With r2SCAN, we obtain for hexagonal CdSe [#186] (wurtzite-type, stretched along [0001] with transverse and shear stresses relaxed to zero) a distance between the Cd-Se neighbours that the load stretches most (at 12.5% tensile strain) of 2.831 Å, a distance between the Cd-Se neighbours that the load stretches most (at 15% tensile strain) of 2.915 Å, a distance between the Cd-Se neighbours that the load stretches most (at 16.5% tensile strain) of 2.981 Å, a distance between the Cd-Se neighbours that the load stretches most (at 17.5% tensile strain) of 3.028 Å, a distance between the Cd-Se neighbours that the load stretches most (at 18.1% tensile strain) of 3.074 Å and a distance between the Cd-Se neighbours that the load stretches most (at 18.8% tensile strain) of 3.118 Å.